Simulation summary

Q: What does HSE06//r2SCAN+rVV10 give for the reaction 1/2 O2(g) → O(surface) on Si₀.₅Ge₀.₅(100)-(2×1) precovered with 1 ML H (one per dimer atom), after adsorptive uptake of 6.5 O/nm² (periodic surface cell, 1.23 nm² in area) (remark: r2SCAN+rVV10 missed its lab check on metals; a rebuilt layer, which a real surface needn't reach; one random arrangement of the alloy)?
A: The mean reaction energy (from zero up to this coverage) is -3.64 eV and the mean reaction energy (from 3.3 per nm² up to this coverage) is -3.63 eV.

Q: What does DD-RSH-CAM give for Re(Si) in diamond cubic Si?
A: The zero phonon line (electron capture at charge 0) is 0.66 eV.

Task: estimate the transition-state theory on r2SCAN+rVV10 result for the reaction O-H* + MoCl5 → O-MoCl4* + HCl on OH-terminated 4H-SiC(0001) (one OH per surface Si atom) (0.98 nm² surface unit cell, gas-phase pressure of 10 Pa) (remark: this method missed its lab check on sticking probabilities; a higher saddle may lie on the way; on the hexagonally stacked one of this polytype's two terraces).
Answer: Arrhenius activation energy of the reaction from the adsorbed state (250 °C) 0.60 eV, log10 of the prefactor of the reaction from the adsorbed state in s⁻¹ (250 °C) 10.5, log10 of the rate constant of the reaction from the adsorbed state in s⁻¹ (250 °C) 4.7, log10 of the reverse rate constant in s⁻¹ (250 °C) 3.6 and log10 of the reaction probability per collision (250 °C) -8.4

Task: estimate the r2SCAN on r2SCAN+rVV10 geometries result for an F atom (bonded to C; one of 2 alike) of intact adsorbed CF2 on adsorbate-free Rh (111) facet (surface coverage 1.01 nm⁻²).
Answer: Bader charge of F (ground state) -0.67 e, Bader charge of F (with the core hole, counting its charge) 0.00 e and adsorbate's gain of Bader electrons with the core hole (which overstates the charge transfer) 0.66

Q: What does scalar-relativistic LDA give for an isolated K⁰–Ni⁰ atom pair (pair energy minus the sum of the isolated-atom energies, lowest state found) (remark: not checked against measurements)?
A: The interaction energy (0.2 Å apart) is 9976.9 eV, the interaction energy (0.25 Å apart) is 6177.9 eV, the interaction energy (0.3 Å apart) is 3967.8 eV, the interaction energy (0.35 Å apart) is 2658.4 eV, the interaction energy (0.4 Å apart) is 1860.7 eV and the interaction energy (0.45 Å apart) is 1354.7 eV.

Task: estimate the r2SCAN+rVV10 result for the reaction Si-O + H2 → Si-H + H-O of one molecule with one Si-O bond in amorphous Si₄₂C₁₀O₆₄ cell representing H-free SiOC with 9 at.% C (for one 1.67 Å Si–O bond chosen for its low-energy transition state, attacked Si coordinated by 4 O, leaving O by 2 Si, Si–O–Si angle 158°) (remark: this method missed its lab check on reaction energies; the glass is a bond-switching model).
Answer: free energy of reaction (each gas at 1 bar, 25 °C) 0.57 eV, free energy of reaction (each gas at 1 bar, 400 °C) 1.03 eV and free energy of reaction (each gas at 1 bar, 900 °C) 1.65 eV

Q: What does DD-PBE0 on HSE06 geometries give for a vacancy of Hf in monoclinic HfO2 (P21/c) (charge -3, spin 1/2, about C1 symmetry, nucleus: O with 2 Hf at 1.91 to 1.95 Å, 2.85 Å from the atom with the most spin) (remark: this charge is never the stable one)?
A: The isotropic ¹⁷O hyperfine coupling a is -3.91 MHz, the axial ¹⁷O hyperfine coupling b (A∥ = a + 2b) is -2.72 MHz, the quadrupole coupling eQVzz/h of ¹⁷O is 1.37 MHz and the net spin on the atom (in its Voronoi cell) is 0.013 electrons.

Q: What does rev-vdW-DF2 give for CHOH/TaSi₂(10-12) (Si-terminated) (remark: this method missed its lab check; the surface itself rearranges)?
A: The formation energy (against CH4(g), H2O(g) and H2(g)) is 1.39 eV.

Task: estimate the r2SCAN ΔSCF on r2SCAN+rVV10 geometries result for an N atom (in C8H24N4Ta; bonded to 2 C and Ta; N-C 1.45 to 1.46 Å, N-Ta 2.01 Å) of reacted Ta(NMe2)5 (split into C8H24N4Ta (on Al and Ru), C2H5N (on Al and Ru) and H (on Ru)) on clean (110)-oriented RuAl surface (surface coverage 1.00 nm⁻²) (remark: not checked against measurements; other products may be lower).
Answer: core-level N 1s binding-energy shift (relative to N bonded to 2 C and Ta in gaseous Ta(NMe2)5, the mean over its unlike such atoms, after adding the adsorbate-free surface's work function) 0.28 eV, initial-state part of the N 1s shift (relative to N bonded to 2 C and Ta in gaseous Ta(NMe2)5, the mean over its unlike such atoms, after adding the adsorbate-free surface's work function) 2.14 eV and final-state (screening) part of the N 1s shift (relative to N bonded to 2 C and Ta in gaseous Ta(NMe2)5, the mean over its unlike such atoms, after adding the adsorbate-free surface's work function) -1.86 eV

Q: What does r2SCAN-D4//PBE0-D3(BJ) give for the gas-phase reaction Al(CH3CH(CH2)CH3)2(EtCp) → AlH(CH3CH(CH2)CH3)(EtCp) + CH3C(CH2)CH3 (remark: the same calculation in ωB97M-V missed its lab check on main-group barriers)?
A: The activation enthalpy at 298 K (one step) is 118.1 kJ/mol.

Q: What does ωB97X-D3(BJ) give for the gas-phase addition MoO2I2 + HCl → MoO(OH)ClI2?
A: The H-Cl distance (broken bond, in the product) is 3.75 Å, the H-Cl Mayer bond order (broken bond, in the product) is 0.00, the Mo-Cl distance (new bond in the product) is 2.25 Å, the Mo-Cl Mayer bond order (new bond in the product) is 1.05, the H-O distance (new bond in the product) is 0.97 Å and the H-O Mayer bond order (new bond in the product) is 0.93.

Q: What does r²SCAN give for an O atom (bonded to 4 In; 3.07 Å from the defect) at interstitial H (charge -1; as a hydroxyl; nearest metals In at 2.6 Å, In at 2.7 Å, In at 2.8 Å, In at 2.8 Å and Zn at 3.1 Å) in amorphous multicomponent oxide with In, Ga and Zn cations in a mole ratio of 4:2:3 (remark: such values missed their lab check; a learned potential made the glass; it may ionize in a larger cell; metals trap two of the electrons, and in HSE06 such forms are almost never as stable as charge +1; includes a lasting rearrangement of the glass)?
A: The quadrupole coupling C_Q of ¹⁷O is 2.04 MHz and the field-gradient asymmetry η is 0.88.